crystal, symmetry, functional, V/N [Å³ per atom]
CrGa4, Im-3m, vdW-DF3-opt1, 17.4
SnZr₂, I4/mcm, r2SCAN+SOC, 22.9
Mg2Cd3S5, R-3m, DFT (r2SCAN), 19.3
AuCuLaMg, R3m, DFT (r2SCAN), 22.3
YZnNiGe2, I-4m2, DFT (r2SCAN), 16.8
Si₅Ge₃Sn₂, R3m, DFT (LDA), 23.4
Hg₂CdMgSe₄, I-42m, DFT (r2SCAN), 28.5
BiSbTe₅, Cm, rev-vdW-DF2, 35.7